## HfTi3N4 (Pm-3m)
r²SCAN results
width of the transparency window above the lowest plasmon: 0.00 eV
hyperbolic window width ΔE: 0.00 eV
C* value in CIELAB colour space: 52
CIELAB L*: 89
CIELAB a*: -7
b* color value (+ yellow, − blue): 52

## MgInP3O9 (P-6c2)
r²SCAN results
density: 3.27 g/cc
energy above the convex hull of competing phases: 63 meV per atom
cohesive energy per atom: 5.19 eV/atom

## W3Re2B4C3 (P3m1)
r²SCAN results
heat of formation: -0.27 eV/atom

## LiAcSbH (P3m1)
DD-r2SCANH with spin-orbit coupling results
lowest direct band-to-band transition energy minus band gap in DD-r2SCANH: 0.00 eV

## K2NiTe2 (Immm)
HSE results
theoretical VBM–CBM gap: 1.28 eV

## Y3Ni2Ru4Sn5 (Immm)
r²SCAN results
atomic volume: 19.5 Å^3/atom

## PuCr2B6 (Immm)
r²SCAN results
atomic volume: 9.1 Å^3/atom

## PbLaBS4 (P2_1)
r²SCAN results
atomic volume: 22.6 Å^3/atom